First-principles data

As1 In4 N3 (Cm) was studied in GFN1-xTB (tight binding), where its volume equals 19.4 Å³/atom. Ge1 In2 Mg1 O6 (P-6m2) was studied in MACE-MPA-0 (machine-learned potential), where its bulk modulus equals 139 GPa. Within DFT (PBEsol), Ta3 W1 (P4/mmm) is found to have a bulk modulus of 234 GPa. Within DFT (PBE), KLaZr2O6 (P4/mmm) (at 2.5 GPa) is found to have a calculated band gap of 3.12 eV.